Calculated properties

monoclinic LiGaAs₂O₇ (C2) by r2SCAN meta-GGA => density 4.52 g/cm³, energy above competing phases -3 meV/atom, cohesive energy 4.41 eV/atom; vs measured: LiGaAs2O7 (monoclinic): density = 4.543 g/cm³ (X-ray density from lattice parameters)
monoclinic CaW₃O₉ (P2₁/m) by r2SCAN meta-GGA => density 7.41 g/cm³, energy above competing phases 22 meV/atom, cohesive energy 6.47 eV/atom, states at Fermi level 0.18 per eV per atom
orthorhombic CaY₂BeO₅ (Pna2₁) by r2SCAN meta-GGA => density 5.08 g/cm³, energy above competing phases 27 meV/atom, cohesive energy 6.65 eV/atom
monoclinic Sr₆Y₂Al₄O₁₅ (P2/c) by r2SCAN meta-GGA => density 4.51 g/cm³, energy above competing phases -10 meV/atom, cohesive energy 6.16 eV/atom
orthorhombic KGe₂N₃ (Cmc2₁) by r2SCAN meta-GGA => density 4.80 g/cm³, energy above competing phases -69 meV/atom, cohesive energy 4.09 eV/atom
CaY2O (R-3m) by r2SCAN meta-GGA => density 3.92 g/cm³, energy above competing phases 186 meV/atom, cohesive energy 4.72 eV/atom, states at Fermi level 0.30 per eV per atom
rhombohedral MgZrN₂ (R-3m) by r2SCAN meta-GGA => density 5.20 g/cm³, cohesive energy 5.84 eV/atom
orthorhombic Sb₂Se₂S (Pnma) by r2SCAN+rVV10 => density 5.30 g/cm³, energy above competing phases 0 meV/atom, cohesive energy 3.11 eV/atom
Th3B2N3 (Cmmm) by r2SCAN+rVV10 => density 10.97 g/cm³
B20 manganese monosilicide by r2SCAN meta-GGA => density 5.83 g/cm³, energy above competing phases -11 meV/atom, cohesive energy 4.28 eV/atom, states at Fermi level 0.25 per eV per atom; vs measured: density = 5.9 g/cm³ (cubic)
orthorhombic MnFeB₂ (Pmc2₁) by r2SCAN meta-GGA => density 6.61 g/cm³, energy above competing phases 18 meV/atom, cohesive energy 5.44 eV/atom, states at Fermi level 0.46 per eV per atom
rhombohedral NiGeO₃ (R-3) by r2SCAN+U+rVV10 => density 6.23 g/cm³, energy above competing phases 24 meV/atom
Na4CrO5 (P1) by r2SCAN+U => density 2.58 g/cm³, energy above competing phases 16 meV/atom
shandite-type Ni₃In₂Se₂ by r2SCAN meta-GGA => density 7.77 g/cm³, energy above competing phases 27 meV/atom, states at Fermi level 0.51 per eV per atom
monoclinic Zr₂Cu₇ (C2/m) by r2SCAN meta-GGA => density 8.42 g/cm³, energy above competing phases 6 meV/atom, cohesive energy 4.46 eV/atom, states at Fermi level 0.64 per eV per atom
monoclinic Nb₂Se₂S (P2₁/m) by r2SCAN meta-GGA => density 6.28 g/cm³, energy above competing phases 38 meV/atom, cohesive energy 5.28 eV/atom, states at Fermi level 0.37 per eV per atom